With r2SCAN+rVV10, we obtain for HfO2 (Pca2₁) doped with Ce at 6.25% of the cation sublattice ((001) film at 0% biaxial strain, one quasi-random Hf30Ce2O64 cell) a mean Bader net atomic charge on cerium of 2.41 e, a mean Bader net atomic charge on hafnium of 2.73 e and a mean Bader net atomic charge on oxygen of -1.36 e.